According to HSE06 on r²SCAN geometries, an O atom (bonded to 1 In, 1 Ga and 1 Zn; 2.80 Å from the defect) at interstitial H (charge -1; as a hydroxyl; nearest metals Zn at 2.4 Å, Zn at 2.4 Å, Ga at 2.8 Å, In at 2.9 Å and Ga at 3.0 Å) in amorphous InGaZnO_x (In/Ga/Zn molar ratio 2/1/1) (remark: such values missed their lab check; a learned potential made the glass; it may ionize in a larger cell; metals trap two of the electrons, and in HSE06 such forms are almost never as stable as charge +1) has a ¹⁷O QCC (C_Q) of 5.41 MHz.

According to RPBE-D3//r²SCAN+rVV10, α-cristobalite SiO2(101) with 4.9 OCH3 per nm² and adsorbed CF2 (molecular adsorption, coverage 0.61 nm⁻²) (remark: not checked against measurements; distant slab atoms move, so it may depend on the cell's size; at best metastable, as a reacted form is lower in r2SCAN+rVV10) has an energy of adsorption, negative when adsorption is favorable of -0.09 eV.

At the DD-RSH-CAM level, the point defect Sn_Sb in Al8SbAs7 [F-43m] (ordered alloy) shows a Sn–Al nearest-neighbour bond length for charge +1 of 2.59 Å, a magnitude of the Sn displacement from its lattice site for defect charge +1 of 0.09 Å, a Sn–Al nearest-neighbour bond length for charge 0 of 2.57 Å, a magnitude of the Sn displacement from its lattice site for defect charge 0 of 0.08 Å, a Sn–Al nearest-neighbour bond length for charge -1 of 2.55 Å and a magnitude of the Sn displacement from its lattice site for defect charge -1 of 0.01 Å.

According to r²SCAN+rVV10, polar orthorhombic (Pca21) Hf0.75Zr0.25O2 with Ge on 3.12% of the cation sites (stress-free, one quasi-random Hf23Zr8GeO64 cell, lowest unconstrained path found for polarization reversal in 32 formula units) has a transition-state volume per cation of 33.36 Å3 and a computed energy band gap (at the transition state) of 4.86 eV.

At the optB88-vdW on rev-vdW-DF2 geometries level, an ordered monolayer of the thiol C4H10S (R-SH → RS* + ½ H2, R = butyl) on bare θ-TaN(0001), Ta termination (surface density 5.38 molecules per nm², 2 in each cell) (remark: not checked against measurements; noisy by about 0.05 eV) shows a work function of the bare surface of 5.26 eV.

According to r2SCAN, CdSe [P63mc] (wurtzite phase, under uniaxial tensile stress in the [10-10] direction) has a length of the most stretched Cd–Se bond at 12.5% tensile strain of 2.772 Å, a length of the most stretched Cd–Se bond at 15% tensile strain of 2.816 Å, a length of the most stretched Cd–Se bond at 17.5% tensile strain of 2.869 Å, a length of the most stretched Cd–Se bond at 19.3% tensile strain of 2.939 Å, a length of the most stretched Cd–Se bond at 20% tensile strain of 2.971 Å and a length of the most stretched Cd–Se bond at 20.6% tensile strain of 3.000 Å.

At the r2SCAN level, the V_Mo-H_i associate in molybdenite (MoS2) [P63/mmc] (2H polytype, at the measured lattice, charge -3, atom: Mo with 6 S at 2.35 to 2.41 Å, 3.2 Å from the defect) shows a ground-state partial charge on molybdenum from Bader analysis of 1.28 e and a shift in the QTAIM atomic charge of Mo from its value in the defect-free crystal of 0.04 e.

According to ωB97X-D3(BJ), gaseous Y(NMe2)2(OH)⁺ (doublet, cation of: bis(dimethylamido)(hydroxo)yttrium) has a distance from the Y centre to the nearest ligand N atom of 2.068 Å, a longest center-to-ligand Y–N distance of 2.401 Å, an yttrium–oxygen distance of 1.979 Å, an angle N-Y-N of 103 °, a narrowest N–Y–O angle of 102 ° and a largest angle subtended at Y by N and O of 116 °.

At the LAK on r²SCAN geometries level, anatase TiO2 (I41/amd) doped with Ce on 3.12% of the Ti sites (9.1×10²⁰ cm⁻³) (periodically repeated neutral dopants, lattice constants fixed at the undoped r2SCAN values, no SOC) (remark: not checked against measurements) shows a no. of free carriers per dopant (host conduction or valence band) of 0.00.

According to HSE06 on r²SCAN+rVV10 geometries, Hf0.75Zr0.25O2:Al (12.5 cat%) in the monoclinic P21/c phase with compensating V_O on 3.12% of sites (zero pressure, one Hf21Zr7Al4O62 SQS) (remark: not checked against measurements) has a top of the occupied states relative to that of the polar Pca2_1 phase, anion-aligned of 0.05 eV and a conduction-band-minimum shift from the polar Pca21 phase's value, anion-aligned of 0.11 eV.

According to r²SCAN ΔSCF on r²SCAN+rVV10 geometries, a surface As atom (bonded to 3 Ga, and to Si of the adsorbate; 0.4 Å below the adsorbate-free surface's top heavy atom) beside reacted SiHCl3 (split into Cl2HSi (on As) and Cl (on Ga)) on bare GaAs (110) substrate (0.74 nm⁻² coverage) (remark: its lab check passed, but had no case like this; other products may be lower) has a ΔE_B(As 3d5/2) relative to the substrate line of 0.52 eV, an As 3d5/2 XPS shift due to initial-state effects, measured from the substrate's own peak of 0.26 eV and a final-state (screening) contribution to the As 3d5/2 binding energy shift from the substrate line of 0.26 eV.

At the r²SCAN molecular dynamics level, the As recoil in AlAs [F-43m] (single 14.3 eV recoil event, 4 Al nearest neighbours, 144-atom supercell at 0 K, initial velocity ~3° from [111] and 68° from the vector to one of those neighbours, aimed to miss the Al atom 4.2 Å ahead by 2.1 Å) shows a recoil atom kinetic energy after 60.31 fs of 3.19 eV, a recoil atom kinetic energy after 91.44 fs of 1.88 eV, a recoil atom kinetic energy after 135.26 fs of 1.00 eV, a recoil atom kinetic energy after 203.44 fs of 0.31 eV, a recoil atom kinetic energy after 300.83 fs of 0.51 eV and a recoil atom kinetic energy after 451.79 fs of 0.36 eV.

According to r²SCAN on HSE06 geometries, the Ba_Hf-Nb_Hf associate in monoclinic HfO2 (charge 0, spin 1/2, about C1 symmetry, nucleus: Nb with 7 O at 1.82 to 2.28 Å, part of the defect, 4.68 Å from the atom with the most spin) (remark: not checked against measurements; this charge is never the stable one) has a C_Q(⁹³Nb) of 93.3 MHz.

At the r²SCAN+rVV10//rev-vdW-DF2 level, the reaction HfH(NH2)CpCl* → HfH(NH2)Cl* + (Cp)* on Hf/N-terminated HfN(100) (remark: this method puts whole depositions too far uphill) shows a reaction energy for separately adsorbed reactants and products of 0.77 eV.

According to r²SCAN + a Boltzmann size-effect model, Ni2AuSn4 [R-3m] ((10-10) single crystal, in-plane transport perpendicular to [-12-10], fully diffuse surface scattering (p = 0)) (remark: not checked against measurements; its bulk resistivity comes from a calculation that missed its lab check) has a ρ(295 K) of a square wire, w = h = 5 nm of 95.3 micro-ohm cm, a ρ(295 K) of a square wire, w = h = 10 nm of 55.8 micro-ohm cm and a ρ(295 K) of a square wire, w = h = 20 nm of 36.2 micro-ohm cm.

At the PBEsol on HSE06 geometries level, the point defect Mn_Hf in hafnon (HfSiO4) (charge +2, spin 5/2, about Cs symmetry, nucleus: Si with 4 O at 1.60 to 1.66 Å, 2.64 Å from the atom with the most spin) shows a site spin magnetisation (Voronoi-cell integration) of 0.005 electrons.

According to r2SCAN, an O atom (neighbours Ga at 1.83 Å (which has 4 O), Zn at 1.95 Å (4 O), Zn at 1.98 Å (4 O); 2.85 Å from the defect) at an O vacancy with one H 3.9 Å away (charge -1; as H on metal; the missing O was bonded to 1 In, 2 Ga and 1 Zn; the metals nearest to the vacant site are Zn at 1.5 Å, Ga at 1.8 Å, Ga at 2.1 Å, Zn at 2.6 Å and In at 3.6 Å) in amorphous In-Ga-Zn oxide (In:Ga:Zn = 2:3:1) (remark: such values missed their lab check; a learned potential made the glass; metals trap two of the electrons, and in HSE06 such forms are almost never as stable as charge +1) has a ¹⁷O QCC (C_Q) of 5.27 MHz and an asymmetry parameter η of the electric field gradient tensor of 0.21.

According to r²SCAN on HSE06 geometries, the point defect Co_Si in 3C-SiC (3C polytype, charge -1, spin 2, about D2d symmetry, nucleus: C with 4 Si at 1.88 to 1.90 Å, 4.76 Å from the atom with the most spin, mean of 4 alike) (remark: in a test radical the isotropic part was over 25% off the all-electron value) has a ¹³C Fermi contact term a of 3.81 MHz and a ¹³C anisotropic hyperfine parameter b (A∥ = a + 2b) of 0.70 MHz.

At the DD-PBE0 on HSE06 geometries level, the point defect Mn_Al in corundum (Al2O3) (charge -1, spin 5/2, about C3 symmetry, nucleus: O with 3 Al at 1.80 to 1.92 Å and 1 Mn at 1.99 Å, 1.99 Å from the atom with the most spin, mean of 3 alike) shows an isotropic part of the ¹⁷O hyperfine tensor of -6.59 MHz, a ¹⁷O dipolar hyperfine coupling T (A∥ = a_iso + 2T) of -1.20 MHz, an electric quadrupole interaction constant eQV_zz/h of O-17 of 2.14 MHz and a site spin magnetisation (Voronoi-cell integration) of 0.069 electrons.

At the r²SCAN ΔSCF level, an N atom (bonded to 1 C at 1.42 Å and 4 Ti at 2.16 to 2.22 Å; bonded to the added C; in the electrode's outer plane) at C on O's site (1.0 Å outside the electrode's outer plane) in a stack of monoclinic HfO2(010) between TiN(001) electrodes with 7.5 more O per nm² (remark: atoms' shifts narrowly missed their lab check; one small model of the interface; includes a wider rearrangement of the stack; atoms move off their sites) shows a N 1s CLS vs. the same atom with the defect absent of 1.55 eV.

At the r2SCAN level, an ordered alloy with Bi on 1 of 16 Cu sites in Cu [Fm-3m] (neutral Cu15Bi cell of symmetry Im-3m, in tension along [110], other stresses relaxed) shows an elastic strain energy per atom under a tensile strain of 8.1% of 15.5 meV/atom, an elastic strain energy per atom under a tensile strain of 8.8% of 17.1 meV/atom and an elastic strain energy per atom under a tensile strain of 10% of 19.7 meV/atom.

According to HSE06, an O vacancy (charge +1; the missing O was bonded to 3 Ga; nearest metals Ga at 1.9 Å, Ga at 2.1 Å, Ga at 2.9 Å, Ga at 3.0 Å and Zn at 3.5 Å) in amorphous Ga-Zn-O with Ga:Zn = 5:1 (remark: not checked against measurements; a learned potential made the glass) has a relative energy referenced to the average of the two adjacent charge states (if positive, not stable at any Fermi level) of 0.40 eV.

According to LAK on r²SCAN geometries, Zn2SnO4 (P4122) doped to 3.1×10²¹ cm⁻³ with Ce on the Zn sublattice (12.5% of sites) (neutral dopant in a periodic supercell, site coordinated by 4 O, undoped r2SCAN lattice parameters, without SOC) (remark: not checked against measurements) has a mean energy of the second-lowest majority-spin Ce f level in the conduction band (above the valence band edge) of 4.63 eV, a bottom of the second-lowest majority-spin Ce f level in the conduction band (above the valence band edge) of 4.33 eV, a top of the second-lowest majority-spin Ce f level in the conduction band (above the valence band edge) of 4.73 eV, a filling of the second-lowest majority-spin Ce f level in the conduction band of 0.0 % and a share on Ce of the second-lowest majority-spin Ce f level in the conduction band of 72 %.

According to HSE06 on r²SCAN geometries, AlSb (F-43m) with S on 3.12% of the Sb sites (5.4×10²⁰ cm⁻³) (periodic array of neutral dopants, at the undoped r2SCAN+rVV10 lattice, no spin-orbit coupling) (remark: not checked against measurements; its carriers are neither clearly free nor bound; the conduction band edge is ill-defined) has a shift of the lowest split CBM level upon doping of -0.211 eV, a spectral weight of the lowest sublevel of the split CBM of 27 %, a change in energy on doping of the second-lowest level arising from the conduction band edge splitting of 0.034 eV and a fraction of conduction-band-edge spectral weight in the second lowest of the split levels of 70 %.

According to ωB97M-V//ωB97X-D3(BJ), the gas-phase dissociation VCl3(NEt2)⁻ → VCl2(NEt2) + Cl⁻ (remark: not checked against measurements; a structure keeps a stray imaginary mode) has a 0 K dissociation energy of 2.64 eV.

According to harmonic transition-state theory on r²SCAN+rVV10//rev-vdW-DF2, the elementary step MoF5* → MoF4* + F* on the Si-terminated (110) surface of Mo3Si at a preadsorbed Si coverage of 17.7 nm⁻² (1.35 nm² surface supercell) (remark: the same calculation in rev-vdW-DF2 missed its lab check on clean surfaces' barriers; the barrier may be too high, as the path starts above the reactants' lowest state; the surface itself rearranges; the search may have missed a lower arrangement of the layer; the barrier may be too low, as DFT didn't follow the whole path) has a base-10 logarithm of the reactive sticking coefficient at 300 °C of 0.0.

According to HSE06-D3(BJ)//r²SCAN+rVV10, the etch step (*N)3SiF + HCl(g) → (*N)2SiClF + *NH (HCl breaking the Si-N back bond) on amorphous Si3N4 functionalized with NH2 (4.3/nm²) and NH (4.3/nm²) (Si site with initial bond lengths Si-F 1.60 Å and Si-N 1.73, 1.76, 1.78 Å, breaking the 1.73 Å bond, 1.16 nm² cell) (remark: not checked against measurements; a proton is already shared or passed in the adsorbed state; one patch of a glass that a learned potential made; one site of one small amorphous model; the surface is metastable, as it has a lower form) has an adsorption energy ΔE_ads of the unreacted species (more negative = more strongly bound) of -1.14 eV.

At the r²SCAN+rVV10 level, the reaction Zr* + 4 F* + 2 CH3COOH(g) → Zr vacancy + ZrF2(CH3COO)2(g) + 2 HF(g) at a top Zr atom (originally bonded to 6 F; already out on the surface, 6.4 Å from its lattice site) on fluorinated (-111) facet of m-ZrO2 carrying 18.0 F per square nanometre (after surface restructuring, in a cell of 1.33 nm²) (remark: this method missed its lab check on which materials etch; the surface has many rebuilt forms, and lower ones may exist; the surface is metastable, as it has a lower form) shows an overall ΔE per removed atom of 2.70 eV.

At the r2SCAN level, the Si_Ga-Zn_Ga associate in GaN (charge 0, C1 symmetry, local vibrational mode: the 4th highest of 8, mainly a stretch of N-Si) (remark: may lie within the host's longitudinal optical band) shows an isotopic shift Δν in the harmonic approximation (³⁰Si relative to ²⁸Si at the Si atom of the defect) of -4.4 cm⁻¹.

At the r²SCAN+rVV10 on rev-vdW-DF2 geometries level, an ordered monolayer of the alcohol C4H10O (R-OH → RO* + H*, R = butyl, H* on a surface anion) on bare m-ZrO2(001) surface (surface density 3.73 molecules per nm², 1 in each cell) (remark: this kind of calculation missed its lab check; such changes were mostly too negative; the surface may rebuild to a lower form) shows a change in work function after coating, taken as the vacuum-level step with band bending neglected of -1.27 eV.

At the RPBE on r²SCAN geometries level, Ni on Si's site in RuSi [Pm-3m] (remark: not checked against measurements; may not be converged with the cell's size) shows a Ni impurity formation energy, referenced to bulk Ni and bulk Si of 0.88 eV.

According to a mean-field microkinetic model on optB88-vdW//rev-vdW-DF2 (worse than guessing on published processes), Co(iPr-amd)2/B2H6 thermal ALD of Co on Co(0001) (doses: 10 Pa for 2 s then 100 Pa for 10 s, with 5 s purges, iPr-amd: N,N'-diisopropylacetamidinate) (remark: this model missed its lab check; the precursor already loosens a ligand as it lands; the model has no sink for the precursor's carbon, so any that stays limits growth; saturation is unsure, as dense layers rebuild the surface; no growth of Co, with solid B favoured; that may be false, as this functional puts deposition too far uphill) has a net growth per cycle (GPC) of Co at 200 °C of 0.00 atoms/nm², a net growth per cycle (GPC) of Co at 300 °C of 0.00 atoms/nm² and a net growth per cycle (GPC) of Co at 400 °C of 0.00 atoms/nm².